DFT results

- Ta2AgAl5 [P4/mmm], Ga substituting for Al (next to 2 Ag, 6 Al and 4 Ta), 1 in 20: PBEsol energy of substitution 0.06 eV
- monoclinic Al3Cu [C2/m, No. 12], substitutional Sn impurity at the Al site (next to 8 Al and 4 Cu), 1 of 27 replaced: PBE (remark: doubtful: it includes the strain energy of another functional's geometry) energy of substitution 0.79 eV
- Lu2IrAgBi2 [R3m], Co substituting for Ir, 1 in 4: SevenNet-0 (machine-learned potential) energy of substitution 0.75 eV
- monoclinic Ga2PAs [Pm, No. 6], substitutional Ge impurity at the As site (site 1 of 3), 1 of 6 replaced: r2SCAN (remark: doubtful) energy of substitution 1.49 eV
- 1T-chromium ditelluride, substitutional Br impurity at the Te site, 1 of 18 replaced: PET-OMat-S (machine-learned potential) (remark: doubtful: it includes the strain energy of another functional's geometry) energy of substitution -0.81 eV
- rhombohedral Ti2CdMgO6 [R3, No. 146], substitutional Ta impurity at the Ti site (site 1 of 2), 1 of 8 replaced: PBEsol energy of substitution 1.46 eV
- rhombohedral barium titanium oxide [R3m, No. 160], substitutional vanadium impurity at the Ti site, 1-in-7 doping, with -3% equibiaxial strain parallel to (0001): PBEsol energy of substitution 2.24 eV
- hcp elemental cadmium, Pb at a substitutional site, 1-in-36 doping, with +2% equibiaxial strain parallel to (0001): PBEsol (remark: doubtful: it includes the strain energy of another functional's geometry) energy of substitution 1.03 eV
- monoclinic InAlSc4N6 [C2, No. 5], substitutional C impurity at the N site (site 1 of 3), 1 of 24 replaced: PBE energy of substitution 3.62 eV
- triclinic Ge3Si5 [P1, No. 1], substitutional Bi impurity at the Ge site (site 1 of 3), 1 of 12 replaced: r2SCAN (remark: doubtful: it includes the strain energy of another functional's geometry) energy of substitution 1.70 eV
- trigonal Al2InP3 [P3m1, No. 156], substitutional Zn impurity at the Al site (site 1 of 2), 1 of 8 replaced: MACE-MPA-0 (machine-learned potential) energy of substitution 0.58 eV
- cubic Zr3HfN4 [Pm-3m, No. 221], substitutional C impurity at the N site (next to 6 Zr), 1 of 32 replaced: MACE-MPA-0 (machine-learned potential) energy of substitution 1.22 eV